Calculated properties

a single Mn adatom on Si(111), with one H on each top Si atom was studied in transition-state theory on r2SCAN+rVV10 (remark: this method missed its lab check on barriers; the adatom is metastable, as it's lower once it enters or rearranges the surface; may depend on the cell and k-mesh), where its per-path rate constant for hopping in the lowest-barrier direction at 25 °C equals 2.5e+08 s⁻¹, its per-path rate constant for hopping in the lowest-barrier direction at 100 °C equals 1.8e+09 s⁻¹, its per-path rate constant for hopping in the lowest-barrier direction at 250 °C equals 1.7e+10 s⁻¹ and its per-path rate constant for hopping in the lowest-barrier direction at 400 °C equals 5.8e+10 s⁻¹. near-interfacial V_O in an amorphous Al₂O₃/InGaZn₄O₇ bilayer, both layers amorphous (interface 1, depth 0.2 Å into a-Al₂O₃, CN(Al) = 1, CN(Ga) = 1, CN(Zn) = 2) was studied in hybrid DFT (HSE06) (remark: one site in one model; this method missed its lab check), where its isotropic 67Zn hyperfine parameter at the most spin-polarized atom in charge state +1 equals 289.6 MHz. An O atom (bonded to 1 In and 3 Zn at 1.95 to 2.11 Å) in a-In-Zn-O (cation ratio In:Zn = 1:1) (defect-free, melt-quenched sample 4) was studied in DFT (r2SCAN) (remark: such values missed their lab check; a learned potential made the glass), where its ¹⁷O QCC (C_Q) equals -2.52 MHz and its asymmetry parameter η of the electric field gradient tensor equals 0.87. Within PBE0-D3(BJ)//ωB97X-D3(BJ), the reactant complex (RC) of the oxidative addition Pt(CH₃)₂(CO)(g) + Si₂H₆(g) → Pt(SiH₃)₂(CH₃)₂(CO)(g) (total electron spin 0) (remark: not checked against measurements) is found to have a H − H(separated reactants) at 298 K of -100.0 kJ/mol. Within r2SCAN+rVV10//rev-vdW-DF2, the reaction Al(CH3CH(CH2)CH3)Br* → Al(CH3CH(CH2)CH3)* + Br* on Al-terminated Al3Ti(110) (remark: the same calculation in rev-vdW-DF2 missed its lab check; the top lies below the separated reactants or products) is found to have an activation energy from the adsorbed reactant of 0.17 eV. the reaction Ni(Me-amd)2(g) + H2(g) → Ni(s) + 2 HMe-amd(g) (HMe-amd: N,N'-dimethylacetamidine, Me-amd: N,N'-dimethylacetamidinate) was studied in optB88-vdW//rev-vdW-DF2 (remark: this method missed its lab check, putting depositions too far uphill), where its reaction energy from total electronic energies equals -1.23 eV, its reaction free energy ΔG(T = 200 °C, pi = 1 bar for each gas) equals -1.15 eV, its reaction free energy ΔG(T = 300 °C, pi = 1 bar for each gas) equals -1.18 eV and its reaction free energy ΔG(T = 400 °C, pi = 1 bar for each gas) equals -1.20 eV. Within PBE0-D3(BJ) on r2SCAN+rVV10 geometries, one H2O molecule in glassy Al₂SiO₅ (remark: not checked against measurements; a learned potential made the glass; for the intact gas, which may also react with the glass; in some cells a lower path may be missing, or one of the path's saddles is unconfirmed, so the barrier may be too low) is found to have a median activation energy of permeability for 5 model cells (peak of the lowest-barrier path across the glass, gas-phase reference) of 0.89 eV and a median diffusion barrier over 5 cells (highest point on the lowest-barrier path through the glass, relative to the lowest-energy site) of 2.03 eV. gaseous MoOCl3 was studied in PBE0-D3(BJ), where its Mo-Cl bond length (central atom to ligand) equals 2.248 Å, its Mo-O bond length (central atom to ligand) equals 1.642 Å, its IAO charge on the central Mo equals 1.36 e and its central-atom Mo net charge from Bader charge analysis equals 2.18 e. Within DFT (r2SCAN), P on Zn's site in wurtzite ZnO (P63mc) (in its lowest form at each charge) (remark: not checked against measurements) is found to have a lowest principal value of the defect elastic dipole, q = +3, Fermi energy at the valence-band maximum (expansion positive) of 9.1 eV, an intermediate principal component of the defect elastic dipole in charge state +3, Fermi energy at the valence-band maximum, positive for a defect that expands the host of 12.0 eV and a most positive principal value of the elastic dipole tensor for charge state +3, Fermi level pinned at the VBM (positive for an expansive defect) of 12.0 eV. Within r2SCAN+rVV10, a single Ag adatom on one-layer WSe₂ (remark: this method missed its lab check on barriers) is found to have a minimum activation energy for surface diffusion by hopping of 0.063 eV. Within HSE06-D3(BJ)//r2SCAN+rVV10, the reaction [C4H7O2]* + Ru(EtCp)2 → EtCp* + [C4H7O2]Ru(EtCp) (Ru(EtCp)2 = bis(ethylcyclopentadienyl)ruthenium) at a full inhibitor layer of butanoic acid (bound by nPrCOOH + OH* → C4H7O2* + H2O; 3.4 per nm²) on amorphous SiO₂ surface with an OH density of 4.1 nm⁻² (1.45 nm² surface unit cell) (remark: not checked against measurements; one patch of a glass that a learned potential made; the by-product is still bonded; the slab has a lower form) is found to have an E(intermediate with bound byproduct) − E(separated reactants) of 2.45 eV. Within r2SCAN+rVV10, Al₀.₆₇Sc₀.₃₃N (wurtzite), Mg content 8.33% and Ti content 8.33% of cation sites (zero stress, one Al₂₄Sc₁₆Ti₄Mg₄N₄₈ special quasirandom structure (SQS), single-domain) (remark: not checked against measurements; functionals disagree widely) is found to have a 33 component of the piezoelectric stress tensor e of 3.30 C/m². Substitutional carbon on the sulfur site in 2H-MoS₂ (P6₃/mmc) (2H polytype, at the measured lattice, charge 0, atom: Mo with 1 C at 2.02 Å and 5 S at 2.41 to 2.44 Å, 2.0 Å from the defect) was studied in HSE06 ΔSCF on r2SCAN geometries (remark: such values missed their lab check, which had only other elements), where its ΔEB(Mo 3d) relative to the perfect crystal equals -0.15 eV. Within ωB97M(2)//PBE0-D3(BJ), the gas-phase reaction PdCp(allyl) → Pd(allyl) + Cp (remark: not checked against measurements) is found to have an enthalpy of bond dissociation at 298 K of 349.5 kJ/mol. Within ωB97M-V/SMD//B3LYP-D4, the second intermediate in the aqueous cleavage of the Ge-O bond of Ge(OH)3-OGe(OH)3 (a cluster model of GeO2) by HF2⁻ with NH4⁺ (3 further explicit waters, etchant at 1 mol/L, its parts already together, associative path; at this point: adduct) is found to have a Ge-O Wiberg bond order (bond to the leaving group) of 0.39, an IAO charge on the central Ge atom of 1.78 e, a partial charge on the leaving oxygen from intrinsic atomic orbital analysis of -0.81 e and a WBI of the newly formed Ge–F bond of 0.52. Within DFT (LDA), polar orthorhombic (Pca21) Hf0.5Zr0.5O2 with Ca on 3.12% of the cation sites and compensating vacancies on 1.56% of the O sites ((001) film at +2% biaxial strain, one quasi-random Zr16Hf15CaO63 cell, single domain, axis 1 the long one and 3 along the polarization as counted from fluorite) (remark: not checked against measurements) is found to have an elastic stiffness C44 of 82 GPa, an elastic stiffness C55 of 76 GPa and an elastic stiffness C66 of 106 GPa. The etch step (*Ge)2(*GeH)SiH + Cl2(g) → (*Ge)2SiHCl + *GeHCl (Cl2 breaking the Si-Ge dimer bond) on Si₀.₅Ge₀.₅(100)-(2×1), with one H on each dimer atom (initial Si site coordination: 1 H at 1.49 Å + 3 Ge at 2.38/2.39/2.44 Å, A_cell = 1.22 nm²) was studied in HSE06-D3(BJ)//r2SCAN+rVV10 with a ωB97M-V cluster correction (remark: r2SCAN+rVV10 missed its lab check on barriers; a lower path may exist; one random arrangement of the alloy), where its reaction barrier with respect to the adsorbed reactant equals 0.78 eV, its relative energy of the transition state, with the separated reactants as zero equals 0.62 eV, its reverse activation energy equals 3.90 eV and its max_(i<j) (Ej − Ei) along the reaction path equals 0.78 eV. Within LAK ΔSCF on r2SCAN geometries, an Al atom (bonded to 3 O at 1.74 to 1.78 Å and 1 Pt at 2.45 Å; 2.1 Å into the amorphous Al2O3 from the electrode's outer plane) in a stack of amorphous Al₂O₃ MIM capacitor with Pt(111) electrodes (remark: atoms' shifts narrowly missed their lab check; one small model of the interface; the shift's zero is unsure by a few tenths of an eV; the frozen core made Al's shifts 12% off in test molecules) is found to have an aluminum 2p binding energy minus its average over the amorphous Al₂O₃ region 3 to 5.5 Å away from the metal of -1.11 eV. Within r2SCAN-D4//ωB97X-D3(BJ), the gas-phase dissociative ionization e⁻ + RuCl3(OH) → RuCl2(OH)⁺ + Cl + 2 e⁻ (remark: not checked against measurements) is found to have a reaction threshold energy from thermochemistry at 0 K of 11.52 eV. Within ωB97M-V//r2SCAN+rVV10, the reaction Sn* + 4 F* + 4 SiCl4(g) → Sn vacancy + SnCl4(g) + 4 SiFCl3(g) at a top Sn atom (originally bonded to 5 O and 1 F) on fluorinated rutile SnO₂(110) (9.3 F/nm²) (surface unit cell of 1.29 nm²) (remark: r2SCAN+rVV10 missed its lab check on which materials etch; sensitive to the slab's thickness; the last uptake includes an O atom's return to its site) is found to have an overall energy of reaction per atom etched of 2.32 eV. An O atom (bonded to 4 Zn; 3.71 Å from the defect) at interstitial H (charge -1; as a hydroxyl; nearest metals Zn at 2.3 Å, Zn at 2.5 Å, Ga at 2.6 Å, Zn at 2.6 Å and Ga at 2.7 Å) in non-crystalline InGaZnO₄ was studied in DFT (r2SCAN) (remark: not checked against measurements; a learned potential made the glass; metals trap two of the electrons, and in HSE06 such forms are almost never as stable as charge +1; without the cell's charged background, about 0.2 eV higher per unit of positive charge; with the core hole its sign may differ), where its initial-state O 1s binding energy relative to the average for oxygen in the defect-free film equals -0.62 eV and its defect-induced initial-state shift in the O 1s binding energy of the same atom equals -0.38 eV. B₄C₃Ni₄Y₃ (I4/mmm) (crystal structure from r2SCAN) was studied in HSE06 + Boltzmann transport with a constant mean free path (remark: the same calculation in r2SCAN missed its lab check), where its ordinary RH at 295 K (H ∥ a, low-field limit, negative if electron-like) equals -5.42 ×10⁻¹⁰ m³/C, its RH (ordinary, B → 0, B ∥ c, T = 295 K, negative if electron-like) equals -5.53 ×10⁻¹⁰ m³/C and its direction-averaged ordinary low-field Hall coefficient RH at 295 K (negative for electrons) equals -5.46 ×10⁻¹⁰ m³/C. S substituting for Co at the Σ3 (112)[1-10] symmetric tilt grain boundary in fluorite CoSi2 (0.96 solute atoms per nm²) was studied in r2SCAN + Landauer transport (remark: this method missed its lab check on pure metals' clean boundaries; may not be converged), where its solute contribution to the specific grain boundary resistance equals -0.24 fΩ m², its specific resistance (resistance × area) equals 1.46 fΩ m², its mean electron reflectance equals 54.3 % and its area-normalized Landauer conductance equals 0.3707 ×10¹⁵ S/m². Vacancy-assisted silver migration in W (Im3̄m) (substitutional on the W site, paired with V_W) was studied in PBEsol on r2SCAN geometries (remark: the same calculation in r2SCAN missed its lab check on differences between solutes), where its intrinsic diffusion activation energy (equilibrium vacancies) equals 4.64 eV and its Ea for diffusion at constant cv equals 1.22 eV. A loss peak (mostly the N-H stretch of weakly hydrogen-bonded NH2 bonded to Hf and Si) in the infrared difference spectrum (after less before, reacting groups only, field normal to the surface, 20 cm-1 line width) of the step N-HfCl3* + NH3 → N-HfCl2(NH2)* + HCl (earlier: HfCl4 binds at N-H and loses Cl as HCl) on NH₂/NH-terminated β-Si₃N₄(0001) (6.0 NH₂ nm⁻², 6.0 NH nm⁻²) (1.5 nm² supercell) was studied in r2SCAN+rVV10 (remark: such values missed their lab check in r2SCAN+rVV10; the product may have lower forms), where its harmonic frequency ω equals 3320 cm-1. Within DFT (LDA), tetragonal P42/nmc HfO₂ with Ce substituting 25% of the cations (zero external stress, random alloy modelled by one Hf₂₄Ce₈O₆₄ SQS) (remark: the same calculation in r2SCAN+rVV10 missed its lab check; the cell is held, and may deform if free; linear only in small fields; functionals disagree widely) is found to have an average clamped static dielectric constant of 48.4, a smallest principal value of εr^S (static) of 25.5, an intermediate principal static dielectric constant (strain-clamped) of 50.6 and a largest eigenvalue of the static dielectric tensor at fixed strain of 69.1. An O atom (bonded to C, and to Ru of the surface) of intact adsorbed benzaldehyde on (0001) face of ruthenium with 25% of its hcp hollows filled by oxygen in a 2×2 superstructure (surface concentration Γ = 0.99 nm⁻²) was studied in r2SCAN ΔSCF on r2SCAN+rVV10 geometries (remark: its lab check passed, but had no case like this; a bond of the surface opens), where its O 1s XPS peak position on a Fermi-referenced binding-energy scale calibrated with one measured line equals 530.32 eV. C on Al's site in zinc-blende AlAs (F-43m) (charge +1, no free-carrier scattering, 1e20 defects/cm³) was studied in r2SCAN + T-matrix and Boltzmann transport (remark: this method missed its lab check on dopants that give free carriers; the defect's scattering is probably a little low), where its mean phonon scattering rate at 0.5 THz due solely to defect-induced IFC changes equals 0.0043 ns⁻¹, its mean phonon scattering rate at 1 THz due solely to defect-induced IFC changes equals 0.10 ns⁻¹, its mean phonon scattering rate at 1.5 THz due solely to defect-induced IFC changes equals 0.94 ns⁻¹, its mean phonon scattering rate at 2 THz due solely to defect-induced IFC changes equals 6.5 ns⁻¹, its mean phonon scattering rate at 3 THz due solely to defect-induced IFC changes equals 62 ns⁻¹ and its mean phonon scattering rate at 4 THz due solely to defect-induced IFC changes equals 83 ns⁻¹. HfO₂, antipolar o-phase (Pbca), Y on 6.25% of cation sites, 1.56% of O sites vacant for charge compensation and another 3.12% of O sites vacant without compensation (zero external stress, random alloy modelled by one Hf₃₀Y₂O₆₁ SQS) was studied in r2SCAN+rVV10 (remark: not checked against measurements; an electronic state is unsure), where its total energy relative to the ferroelectric orthorhombic phase (Pca21) equals -5.5 meV per formula unit. Within PBE0-D3(BJ) on r2SCAN+rVV10 geometries, the reaction Si-O + HCl → Si-Cl + H-O of one molecule with one Si-O bond in organosilicate glass (SiCOH) with CH2 as a quarter of its bridges (modelled as Si32C16O48H32) (at one 1.63 Å bond picked for a low product, with the attacked Si bonded to 3 O and 1 C, and the leaving O to 2 Si at an angle of 148° to the bond) (remark: the glass is a bond-switching model) is found to have a calculated zone-centre energy gap of the cell prior to the molecule's arrival of 7.17 eV, a calculated zone-center band gap of the supercell with the intact molecule next to the reaction site of 7.19 eV, a calculated Eg (Γ point, TS) of 7.08 eV and a calculated band gap Eg of the simulation cell (Γ point, product) of 7.28 eV. Within transition-state theory on HSE06-D3(BJ)//r2SCAN+rVV10, the reaction SiH4(g) → SiH3* + H* (dissociative adsorption) at the two atoms of one dimer (bare Ge and bare Ge) on clean Ge(001)-2×1, strained by +1.5% in its plane (2.64 nm² cell) (remark: r2SCAN+rVV10 missed its lab check on barriers) is found to have a log10 of the gas-surface reaction rate in s⁻¹ per free site at a reactant gas pressure of 1 Torr and 300 °C of 1.3, a log10 of the gas-surface reaction rate in s⁻¹ per free site at a reactant gas pressure of 1 Torr and 400 °C of 1.6, a log10 of the gas-surface reaction rate in s⁻¹ per free site at a reactant gas pressure of 1 Torr and 500 °C of 1.8, a log10 of the surface reaction rate constant in s⁻¹, starting from the adsorbed state, at 300 °C of 6.8, a log10 of the surface reaction rate constant in s⁻¹, starting from the adsorbed state, at 400 °C of 7.6 and a log10 of the surface reaction rate constant in s⁻¹, starting from the adsorbed state, at 500 °C of 8.2. Within PBE0-D3(BJ)//ωB97X-D3(BJ), gas-phase dissociative attachment (e + Al(O₂CH) → O₂CH + Al⁻) (remark: not checked against measurements) is found to have a reaction threshold energy from thermochemistry at 0 K of 4.65 eV.